B1 TiC (+2% uniaxial strain along [111], other dimensions held) was studied in hybrid DFT (HSE06), where its density of states within about 0.2 eV of the Fermi level equals 0.101 states/eV per atom, its energy relative to the unstrained cell equals 6.579 meV/atom and its uniaxial stress, positive in tension equals 10.69 GPa.